Computed values

| compound | system | theory | donor level (+1/0) above Ev [eV] | acceptor level (0/−1) above Ev [eV] |
|---|---|---|---|---|
| theta-Al2O3 | Ga–Mg complex (Ga_Al–Mg_Al) | PBE0 | 0.56 | 0.96 |